1. K3PtIn (P-6m2), compare: mixture: BEEF-vdW energy of formation ΔE$_{f}$ at the BEEF-vdW level -0.206 eV/atom, σ(ΔE$_{f}$) over the BEEF-vdW ensemble 0.135 eV/atom, uncertainty in the energy above the competing-phase mixture 50 meV/atom, ensemble probability of stability against decomposition into its competing phases 48 %